According to r2SCAN+rVV10//rev-vdW-DF2, IrO(EtCp) adsorbed on Ir(211) (remark: the same calculation in rev-vdW-DF2 missed its lab check) has a formation energy (against Ir(s), CH4(g), H2O(g) and H2(g)) of 5.78 eV. At the RPBE//rev-vdW-DF2 level, CHCHCHCHCHCHCCH on the Al-terminated (001) surface of θ-phase CuAl2 (remark: the same calculation in rev-vdW-DF2 missed its lab check) shows a formation energy (against CH4(g) and H2(g)) of 10.66 eV. At the DFT-HSE06 level, a Si vacancy near the interface of HfO2/SiO2 on Si0.75Ge0.25(001) strained to Si (1.7 Å into the Si0.75Ge0.25 from interface 1, the upper (001) face of Si0.75Ge0.25 against SiO2, at a site bonded to 1 Ge + 3 Si, Fermi level at the VBM of Si0.75Ge0.25, against Si) (remark: one site in one model; a nearby site is lower; a lower state of another sort isn't counted; includes a wider rearrangement of the stack; not converged with the cell's size; not checked against measurements) shows a formation energy (charge -2) of 4.57 eV. At the rev-vdW-DF2 level, Mo((CH3)3CNH)((CH3)3CN)(NH3) adsorbed on Mo/N-terminated β-Mo2N(001) (remark: this method missed its lab check; the program warned about an electronic state) shows a formation energy (against Mo(s), CH4(g), NH3(g) and H2(g)) of 2.42 eV. According to HISS, an O vacancy near the interface of amorphous HfO2 on amorphous Al2O3 (0.3 Å into the amorphous Al2O3 from interface 2, at a site bonded to 1 Al + 2 Hf, Fermi level at the VBM of amorphous HfO2, against O2 molecules) (remark: one site in one model; the defect moves or rebonds away from this site; not converged with the cell's size; a lower structure may be missing; not checked against measurements) has a formation energy (charge +2) of -4.31 eV. According to HISS, an interstitial N2 molecule in amorphous InGaZnO4 (mean over sites beside voids, Fermi level at the conduction band minimum, against N2 gas) (remark: a learned potential made the glass; not checked against measurements; without dispersion) has a formation energy (charge 0) of 1.07 eV. According to RPBE//rev-vdW-DF2, adsorbed CH2CHCHCH2O on Rh(111) (remark: the same calculation in rev-vdW-DF2 missed its lab check) has a formation energy (against CH4(g), H2O(g) and H2(g)) of 5.31 eV. At the DD-PBE0 level, V_O containing one H in amorphous In_2Ga_1Zn_2O_x (averaged over sites, Fermi level at EC, chemical potentials from ½O2 and ½H2) (remark: a learned potential made the glass; not checked against measurements; some of its traps are shallow in r2SCAN, and may ionise in a larger cell) shows a formation energy (charge -1) of 4.26 eV. According to DFT-HSE06, substitutional N on the O site in amorphous In-Zn-O (In:Zn = 1:3) (O site whose first shell was Zn at 1.96, 1.96, 2.00 and 2.05 Å, electron chemical potential at the CBM, atomic chemical potentials set by ½N2 and ½O2) (remark: a learned potential made the glass; not checked against measurements, and a related check on crystals missed; a single hole may be bound too weakly; one site in one model) has a formation energy (charge 0) of 4.75 eV. According to r2SCAN+rVV10//rev-vdW-DF2, cyclo[CCHCH(O)CHCHCH] adsorbed on Mo(321) (remark: the same calculation in rev-vdW-DF2 missed its lab check) has a formation energy (against H2O(g), CH4(g) and H2(g)) of 4.94 eV. According to DFT-r2SCAN, N_O in amorphous In-Ga-Zn-O (In:Ga:Zn = 4:1:1) (O site coordinated by one Ga (2.00 Å), one Zn (2.07 Å) and two In (2.27, 2.30 Å) in the pristine host, Fermi level at CBM, relative to ½N2 and ½O2) (remark: a learned potential made the glass; not checked against measurements, and a related check on crystals missed; a single hole may be bound too weakly; one site in one model; includes a lasting rearrangement of the glass) has a formation energy (charge 0) of 4.91 eV. According to RPBE//rev-vdW-DF2, SiClF2 on (131)-oriented C54 TiSi2 with a mixed Si/Ti terminating layer (crystal axes chosen so that a < b < c) (remark: the same calculation in rev-vdW-DF2 missed its lab check) has a formation energy (against HF(g), SiH4(g), HCl(g) and H2(g)) of -3.92 eV. According to optB88-vdW//rev-vdW-DF2, adsorbed CH3CNHCH3 on Ru(10-15) (remark: the same calculation in rev-vdW-DF2 missed its lab check) has a formation energy (against CH4(g), NH3(g) and H2(g)) of 1.43 eV. According to RPBE//rev-vdW-DF2, adsorbed CH2CHCHC on Co/Si-terminated CoSi(100) (remark: the same calculation in rev-vdW-DF2 missed its lab check) has a formation energy (against CH4(g) and H2(g)) of 5.73 eV. At the RPBE//rev-vdW-DF2 level, Al(N(CH3)2)3Br adsorbed on Al-terminated Al3Ta(110) (remark: the same calculation in rev-vdW-DF2 missed its lab check) shows a formation energy (against Al(s), HBr(g), CH4(g), NH3(g) and H2(g)) of 4.52 eV. At the rev-vdW-DF2 level, adsorbed COH on Al/Ir-terminated IrAl(110) (remark: this method missed its lab check) shows a formation energy (against CH4(g), H2O(g) and H2(g)) of 1.43 eV. At the optB88-vdW//rev-vdW-DF2 level, surface-bound CHCHCHCCH on silicon-terminated CoSi2(111) (remark: the same calculation in rev-vdW-DF2 missed its lab check) shows a formation energy (against CH4(g) and H2(g)) of 5.46 eV. According to HISS, phosphorus on the indium site near the HfO2/InP(001) interface (In-terminated InP) (3.6 Å into the InP from interface 1, the upper cation-terminated (001) face of InP against HfO2, at a site bonded to 4 P, Fermi level at the VBM of InP, against black P and tetragonal In) (remark: one site in one model; includes a wider rearrangement of the stack; its depth differs with its charge; a hybrid's energy for a metal is a doubtful reference; not checked against measurements) has a formation energy (charge +2) of 0.42 eV and a formation energy (charge +1) of 1.80 eV. According to optB88-vdW//rev-vdW-DF2, SiH3SiH on a ScSi(010) surface terminated by both Sc and Si atoms (indexed with c < a < b) (remark: the same calculation in rev-vdW-DF2 missed its lab check) has a formation energy (against SiH4(g) and H2(g)) of -1.38 eV. At the DFT-r2SCAN level, Cl_O in amorphous In-Ga-Zn-O (In:Ga:Zn = 4:2:3) (averaged over sites, Fermi level at EC, chemical potentials from ½Cl2 and ½O2) (remark: a learned potential made the glass; not checked against measurements; some of its traps are shallow in r2SCAN, and may ionise in a larger cell) shows a formation energy (charge -1) of 3.69 eV. At the rev-vdW-DF2 level, Mo(PF3)2 adsorbed on Si-terminated t-MoSi2(112) (remark: this method missed its lab check) shows a formation energy (against Mo(s), HF(g), PH3(g) and H2(g)) of -5.40 eV. At the r2SCAN+rVV10//rev-vdW-DF2 level, CCC/TiSi(210) (Si termination, lattice parameters b < c < a) (remark: the same calculation in rev-vdW-DF2 missed its lab check) shows a formation energy (against CH4(g) and H2(g)) of 5.49 eV. At the HISS level, interstitial H near the interface of nitrided SiO2 on 4H-SiC(11-20) (5.3 Å into the 4H-SiC from interface 2, bonded to 1 C + 1 Si at charge +1, bonded to 4 Si at charge -1, Fermi level at the VBM of 4H-SiC, against H2 molecules) (remark: one site in one model; not checked against measurements) shows a formation energy (charge +1) of 0.33 eV and a formation energy (charge 0) of 3.16 eV. According to r2SCAN+rVV10//rev-vdW-DF2, CH3C(CH2)CH2 adsorbed on Al-terminated RuAl(100) precovered with 1.9 tmm per nm² (1.07 nm² cell, tmm: trimethylenemethane) (remark: the same calculation in rev-vdW-DF2 missed its lab check on clean surfaces) has a formation energy (against CH4(g) and H2(g)) of 2.87 eV and a change in adsorption energy from the clean surface (positive if weaker) of -0.02 eV. According to r2SCAN+rVV10//rev-vdW-DF2, Al(N(CH3)2)(CH3)(ads) on Al3Ti(110) with outermost Al layer (remark: the same calculation in rev-vdW-DF2 missed its lab check) has a formation energy (against Al(s), CH4(g), NH3(g) and H2(g)) of 0.70 eV. According to optB88-vdW//rev-vdW-DF2, OOH adsorbed on Pt(111) (remark: the same calculation in rev-vdW-DF2 missed its lab check; some starts fell apart, so it may be short-lived) has a formation energy (against H2O(g) and H2(g)) of 3.48 eV. At the HISS level, interstitial Si atom in the vicinity of the SiO2/Si3N4 interface (6.6 Å into the amorphous Si3N4 from interface 2, bonded to 4 N at charge +4, bonded to 1 H + 2 N + 1 Si at charge -2, Fermi level at the VBM of amorphous Si3N4, against Si) (remark: one site in one model; probably a metastable form; the defect moves or rebonds away from this site; not checked against measurements) shows a formation energy (charge +1) of -1.96 eV. According to DD-PBE0, oxygen vacancy in 2:1:1 amorphous In-Ga-Zn oxide (In:Ga:Zn cation ratio) (averaged over sites, EF = CBM, ½O2 reference) (remark: a learned potential made the glass; not checked against measurements) has a formation energy (charge +2) of 3.70 eV. According to RPBE//rev-vdW-DF2, adsorbed CH3C on Al/Rh-terminated RhAl(110) (remark: the same calculation in rev-vdW-DF2 missed its lab check) has a formation energy (against CH4(g) and H2(g)) of 2.78 eV. According to rev-vdW-DF2, surface-bound SiH2CH3 on silicon-terminated Mo3Si(110) (remark: this method missed its lab check) has a formation energy (against CH4(g), SiH4(g) and H2(g)) of -1.08 eV. According to DD-PBE0, the self-trapped-hole peroxide state (q = +2) in amorphous In2O3 (within a few Å of an O site at the valence band maximum, originally coordinated to three In atoms at 2.03, 2.07 and 2.07 Å, Fermi level at the CBM, referenced to the defect-free film) (remark: a learned potential made the glass; not checked against measurements, and a related check on crystals missed; one site in one model) has a formation energy (charge +2) of 2.64 eV. According to r2SCAN+rVV10//rev-vdW-DF2, RhF on MnP-type RhSi(011), Si-terminated, in the b < a < c axis setting (remark: the same calculation in rev-vdW-DF2 missed its lab check; a bond is so stretched that an adsorbate may be little more than its pieces) has a formation energy (against Rh(s), HF(g) and H2(g)) of -0.19 eV.